Computed values

| Crystal | Symmetry | System | lab value | Method | Remark | Result |
|---|---|---|---|---|---|---|
| NaLi2IrH6 | P-3m1 | - | - | DFT-r2SCAN | - | electron effective mass 0.57 m_e |
| D022 TaPd3 | I4/mmm | - | a = 3.88, c = 7.978 Å (D022) | DFT-r2SCAN | - | lattice constant a 3.901 Å; lattice constant c 8.015 Å; density 13.62 g/cm³; mean distance to the nearest neighbour 2.759 Å; shortest distance from Pd to its first shell of neighbours 2.759 Å; longest distance from Pd to its first shell of neighbours 2.796 Å |
| Mn$_3$NbTi$_2$ | #123 | -2.25% strain along [001], no Poisson relaxation | - | DFT (LDA) | - | density of states within about 0.2 eV of the Fermi level 0.818 states/eV per atom; energy relative to the unstrained cell 9.092 meV/atom; uniaxial stress, positive in tension -9.877 GPa |
| Rh$_3$Mn$_2$Li | #123 | - | - | DFT-r2SCAN | - | volume 13.2 Å³/atom |
| Ni$_2$Co$_3$ | #166 | - | - | DFT-PBEsol | - | calculated band gap 0.00 eV |
| HfPdAg | I4mm | -1% uniaxial strain along [110] | - | r2SCAN+rVV10 | - | calculated band gap 0.00 eV |
| PdNa$_2$F$_3$Cl | #38 | - | - | DFT-PBEsol | - | calculated band gap 0.59 eV |
| HgBeGeSe$_4$ | #82 | - | - | DFT-PBEsol | doubtful | static dielectric constant 14.2 |